Computed values

zinc oxide, Li_Zn–S_O, charge 0, spin 1/2, about Cs symmetry, nucleus: Zn with 3 O at 1.93 to 1.95 Å and 1 S at 2.30 Å, 2.3 Å from the atom with the most spin; HSE (remark: this charge is never the stable one; the isotropic part lacks core polarization); smallest-magnitude principal value of the ⁶⁷Zn hyperfine tensor -9.99 MHz; principal component of A(⁶⁷Zn) with the second-largest absolute value -15.8 MHz; ⁶⁷Zn principal hyperfine coupling constant (largest in magnitude) -17.3 MHz
Ge(100)-(2×1):H with one H per dimer atom, etch step (*Ge)2(*GeH)GeH + HCl(g) → (*Ge)2GeHCl + *GeH2 (HCl breaking the Ge-Ge dimer bond), 1.28 nm² supercell; r2SCAN+rVV10 (remark: this method missed its lab check on barriers; a lower path may exist); energy barrier from the adsorbed reactants to the transition state 1.40 eV; overall activation energy (maximum energy increase from any state to any subsequent state) 1.40 eV
a Ga dangling bond (backed by three N) with added O near the interface of SiO2 on the polar faces of Al0.25Ga0.75N, 0.6 Å into the Al0.25Ga0.75N from interface 1, the metal face, (0001), of Al0.25Ga0.75N against SiO2; HSE (remark: one site in one model; shallow levels aren't counted; a lower structure may be missing; the passivant also bonds to other atoms; the passivant doesn't stay bonded at the defect; the defect moves or rebonds away from this site); q(EF = E_VBM), Al0.25Ga0.75N 1 e; q(EF = E_CBM), Al0.25Ga0.75N -1 e
elementary step *SiH2I2 → *SiHI2 + *H on Si-terminated C54-TiSi2(111) in the presence of 3.7 preadsorbed N(CH3)2 per nm², 1.36 nm² surface supercell; RPBE//rev-vdW-DF2 (remark: the layer rearranges into a higher form than its reference, and a lower one may exist); reverse activation barrier from the separately adsorbed products 0.66 eV
Mo3Al (space group Pm-3n, no. 223), diffusion of interstitial carbon, at the highest-energy saddle point for 3D diffusion, C coordinated by 3 Mo and 2 Al; r²SCAN (remark: rough, from a coarse k-mesh); trace of the relaxation volume tensor 9.4 Å³
gaseous NbCl5(NMe3)⁻, doublet, anion of: pentachloro(trimethylamine)niobium; ωB97X-D3(BJ); maximum Hirshfeld Nα − Nβ on one Cl atom 0.06; ligand spin population (Hirshfeld), NMe3 0.02
thermal-mode ALD Co on Co(0001) (precursor: CoCl2, co-reactant: CH3CH2OH), doses: 10 Pa for 2 s then 100 Pa for 10 s, with 5 s purges; a mean-field microkinetic model on r2SCAN+rVV10//rev-vdW-DF2 (worse than guessing on published processes) (remark: this model missed its lab check; growth may be false or begin too cold, as the functionals may put it too far downhill; no growth of Co); net Co growth per cycle at 300 °C 0.00 atoms/nm²; net Co growth per cycle at 400 °C 0.00 atoms/nm²
magnesium oxide, Re_Mg defect, charge +2, spin 3/2, about Oh symmetry, nucleus: Re with 6 O at 2.04 Å, part of the defect and with the most spin; HSE (remark: transition-metal guests' couplings missed their lab check; the orbital term is left out, and may be large); anisotropic ¹⁸⁷Re hyperfine constant b (A∥ = a + 2b) 0.00 MHz
a-Al2SiO5, reaction Al-O + HCl → Al-Cl + H-O of one molecule with one Al-O bond, for one 1.92 Å Al–O bond chosen for its low-energy transition state, attacked Al coordinated by 5 O, leaving O by 3 Al, Al–O–Al angles 124° and 127° to that bond; PBE0-D3(BJ) on r2SCAN+rVV10 geometries (remark: a learned potential made the glass); calculated Eg (Γ point, unreacted cell without the molecule) 6.62 eV; calculated reactant-state energy gap of the cell at the Gamma point (molecule alongside) 6.66 eV; calculated transition-state band gap at Γ 6.75 eV; calculated HOMO–LUMO gap of the product cell at Γ 6.65 eV
monolayer of MoS2, then modified (S replaced by 2 O: 2.9 per nm²), recoil ejection of O from the surface, topmost O, bonded to 1 surface Mo atom, initial velocity along the outward normal, 1.40 nm² supercell, T = 0 K; r2SCAN molecular dynamics (remark: not checked against measurements; from the kinematics of one elastic head-on hit from behind, so not a sputtering threshold); kinematic minimum of the He ion energy for producing the threshold recoil 11.1 eV; kinematic minimum of the Ne ion energy for producing the threshold recoil 7.23 eV; kinematic minimum of the Ar ion energy for producing the threshold recoil 8.74 eV; kinematic minimum of the Kr ion energy for producing the threshold recoil 13.3 eV; kinematic minimum of the Xe ion energy for producing the threshold recoil 18.4 eV; minimum incident electron energy to transfer the threshold recoil energy 49.6 keV
the aqueous cleavage of the Si-N bond of Si(NH2)3-N(SiH3)2 (a cluster model of silicon nitride) by H2O2 (keeping its O-O bond), 3 further explicit waters, etchant at 1 mol/L, associative path; PBE0-D3(BJ)/SMD//B3LYP-D4 (remark: this method missed its lab check; the change with temperature is unreliable; probably overstates the barrier, as another protonated group would leave first; rough, as its top isn't a saddle; ωB97M-V's Si-N barriers are far below those from measured etch rates); log10 k (Eyring, per bond, k in s⁻¹, 80 °C, 1 M etchant) 1.8
gaseous ZrCpMe2, name: (cyclopentadienyl)dimethylzirconium; binary-encounter-Bethe (BEB) theory on G0W0 levels//ωB97X-D3(BJ) (remark: not checked against measurements); total EI cross section (8 eV) 0.392 Å²; total EI cross section (10 eV) 1.33 Å²; total EI cross section (12 eV) 2.98 Å²; total EI cross section (15 eV) 6.05 Å²; total EI cross section (20 eV) 11.5 Å²; total EI cross section (30 eV) 18.8 Å²
otherwise clean (110)-oriented AlAs surface, reaction AsH3(g) + CH3* → AsH2* + CH4(g) (exchange with a surface group; the molecule's H atom bonds to the surface group's C atom, and the rest of the molecule stays on the surface) at a surface Al atom, As-H at a neighbouring site, 1.36 nm² periodic surface cell; transition-state theory on RPBE//r2SCAN+rVV10 (remark: not checked against measurements); base-10 logarithm of the per-site rate (s⁻¹, per free site) of barrier crossing from the gas at 1 Torr and 400 °C -4.3; base-10 logarithm of the per-site rate (s⁻¹, per free site) of barrier crossing from the gas at 1 Torr and 550 °C -3.2; base-10 logarithm of the per-site rate (s⁻¹, per free site) of barrier crossing from the gas at 1 Torr and 700 °C -2.4; log10 k (s⁻¹) for barrier crossing from the adsorbed state, 400 °C 4.6
SiO2(101) (α-cristobalite) with a surface hydroxyl density of 4.9 nm⁻² in the form of single silanols, etch step (*O)3SiF + HF(g) + NH3(g) → (*O)2SiF2 + *OH + NH3(g) (HF breaking the Si-O back bond, with NH3 as the proton's relay), surface unit cell of 1.63 nm²; r2SCAN+rVV10 (remark: a proton is already shared or passed in the adsorbed state); ZPE correction to ΔE_coads of both molecules before reaction 0.20 eV
a-InZnO (In:Zn = 2:1), O atom (bonded to 4 In; 2.84 Å from the defect) at an O vacancy (charge +2; the missing O was bonded to 3 In; nearest metals In at 1.9 Å, In at 2.2 Å, In at 2.5 Å, In at 3.0 Å and In at 3.2 Å); r²SCAN (remark: such values missed their lab check; a learned potential made the glass); ¹⁷O quadrupole coupling constant (C_Q) -3.36 MHz; EFG asymmetry parameter η 0.03
β-Si3N4(0001) with 6.0 NH2 and 6.0 NH per nm², band of the Si-N stretch of NH bonded to Hf and Si (one mode per cell) at the reacting site after the step N-Hf(NH2)(NMe2)2* + NH3 → N-Hf(NH2)2(NMe2)* + HNMe2 (earlier: Hf(NMe2)4 binds at N-H and loses NMe2 as HNMe2, then NH3 replaces the grafted group's NMe2 with NH2, releasing HNMe2), 1.5 nm² cell; r2SCAN+rVV10 (remark: not checked against measurements; the product may have lower forms); IR intensity per cell with the field normal to the surface 25 km/mol